DFT results

crystal & system & method & remark & IR intensity per cell with the field normal to the surface [km/mol] \\
\hline
(101) surface of α-cristobalite SiO₂ with 4.9 Q³ silanols/nm² & band of the torsion of OH bonded to Hf (one mode per cell) at the reacting site before the step Hf-O-H* + ZnEt2 → Hf-O-ZnEt* + C2H6 (earlier: HfCl4 binds at O-H and loses Cl as HCl, then H2O replaces the grafted group's Cl with OH, releasing HCl (three times)), 1.6 nm² cell & r2SCAN+rVV10 & not checked against measurements; less sure, as it couples to atoms that were held & 24 \\